chalcopyrite ZnSnP$_2$, Br dopant on a P site (BrP), 1 in every 16 substituted
functional: SG4
remark: doubtful: it includes the strain energy of another functional's geometry
ΔE$_{sub}$: 1.1 eV

K2 Te3 (space group Pnma), S dopant on a Te site (STe) (6-fold site), 1 in every 24 substituted
functional: PET-OMat-S (machine-learned potential)
ΔE$_{sub}$: 0.3 eV